Simulation summary

Crystal	System	Method	Remark	¹⁷O quadrupole coupling C_Q (eQV_zz/h) [MHz]
a-InGaZnO₄ obtained at a quenching rate of 270 K ps⁻¹	O atom (bonded to 1 In, 1 Ga and 1 Zn; 2.45 Å from the defect) at an O vacancy holding two H (charge 0; as two H on metals; the missing O was bonded to 2 In and 2 Zn; nearest metals Zn at 1.8 Å, Zn at 2.0 Å, In at 2.2 Å, Ga at 3.4 Å and Ga at 3.5 Å)	LAK on r²SCAN geometries	such values missed their lab check; a learned potential made the glass; includes a lasting rearrangement of the glass; the sign means little, as η is near 1	3.73